Computed values

We ran DD-PBE0 on HSE06 geometries on a V<sub>Al</sub>-H<sub>i</sub> pair in aluminum nitride (charge 0, spin 1, about Cs symmetry, nucleus: Al with 4 N at 1.84 to 1.92 Å, 4.55 Å from the atom with the most spin) and found that its aluminum-27 nuclear quadrupole coupling eQV_zz/h is -5.26 MHz and its N↑ − N↓ in the atom's Voronoi cell is 0.002 electrons. We ran DD-PBE0 on HSE06 geometries on a Fe<sub>i</sub> center in alpha-alumina (space group No. 167) (charge 0, spin 1, about S6 symmetry, nucleus: Al with 6 O at 1.85 to 1.98 Å, 2.79 Å from the atom with the most spin, mean of 6 alike) and found that its aluminum-27 nuclear quadrupole coupling eQV_zz/h is 1.86 MHz and its N↑ − N↓ in the atom's Voronoi cell is -0.004 electrons.